Calculated properties

With HSE, we obtain for C on O's site next to Ti on In's site in bixbyite In2O3 [Ia-3] (charge +2, spin 1/2, on the In site with 6 O at a mean 2.19 Å, about C1 symmetry, nucleus: In with 5 O at 2.16 to 2.20 Å and 1 C at 2.40 Å, 2.4 Å from the atom with the most spin) (remark: the isotropic part lacks core polarization) a ¹¹⁵In isotropic hyperfine constant of 386 MHz and a ¹¹⁵In anisotropic HF coupling A_aniso (A∥ = A_iso + 2A_aniso) of 26.2 MHz.